Computed values

Ge2SnMgO4 (P4mm)
functional: GW (G0W0 from PBE)
calculated minimum direct energy gap: 2.661 eV